First-principles data

crystal & space group & case & theory & remark & energy of substitution [eV] \\
\hline
Ti$_{3}$Sn & Pm-3m & point defect $\mathrm{Ta_{Sn}}$, 1 in 8 & GGA-PBEsol & - & 1.21 \\
hexagonal Ga2S3 & P61 & Ge substituting for S (site 3 of 3), 1 in 18 & mBEEF & doubtful: it includes the strain energy of another functional's geometry & 2.33 \\
Ba$_{3}$MnSn$_{2}$O$_{9}$ & P-3m1 & point defect $\mathrm{Pb_{Sn}}$, 1 in 4 & HSE & doubtful: it includes the strain energy of another functional's geometry & 2.91 \\
rock salt titanium nitride & Fm-3m & point defect $\mathrm{Pt_{Ti}}$, 1 in 27 & HSE & - & 7.89 \\
Sb$_{2}$Se$_{2}$Te & R3m & point defect $\mathrm{As_{Se}}$ (6-fold site), 1 in 14 & r2SCAN+D3(BJ) & - & 1.09 \\
ZrPd$_{2}$Si$_{2}$ & I4/mmm & point defect $\mathrm{Ge_{Si}}$, 1 in 10 & r2SCAN+rVV10 & - & 0.53 \\
YZr$_{2}$N$_{3}$ & I4/mmm & point defect $\mathrm{C_{N}}$ (next to 1 Y and 5 Zr), 1 in 15 & GAM & - & 1.30 \\
Cd$_{6}$S$_{4}$SeTe & P1 & point defect $\mathrm{Al_{Cd}}$ (next to 2 S, 1 Se and 1 Te), 1 in 12 & PET-OMat-S (machine-learned potential) & - & -0.10 \\
gupeiite (triiron silicide) & - & point defect $\mathrm{Mo_{Fe}}$ (next to 8 Fe), 1 in 24 & GGA-PBEsol & - & 0.30 \\
B1 hafnium nitride & - & point defect $\mathrm{Pd_{Hf}}$, 1 in 16 & PET-OMAD-S (machine-learned potential) & - & 4.47 \\
Cr$_{5}$B$_{2}$P & Fmmm & point defect $\mathrm{Sb_{Cr}}$ (9-fold site), 1 in 20 & DFT-LDA & doubtful: it includes the strain energy of another functional's geometry & 5.35 \\
Ti2Pd2InSb & Fdd2 & Sn substituting for In, 1 in 4 & optB88-vdW & doubtful: it includes the strain energy of another functional's geometry & -0.20 \\
CaNi4Si6 & I-42m & Zn substituting for Si (8-fold site), 1 in 18 & GGA-PBEsol & - & -0.15 \\
Fe$_{3}$Ge & Pm-3m & point defect $\mathrm{Li_{Ge}}$, 1 in 8 & r²SCAN & - & 1.06 \\
In3GaSe4 & P-6m2 & Sb substituting for Se (site 1 of 4), 1 in 24 & r2SCAN+D3(BJ) & - & 1.65 \\
Y$_{6}$BiP$_{2}$Te$_{3}$ & P-1 & point defect $\mathrm{Zr_{Y}}$ (next to 1 Bi, 2 P and 3 Te), 1 in 18 & DFT-LDA & doubtful: it includes the strain energy of another functional's geometry & 1.28 \\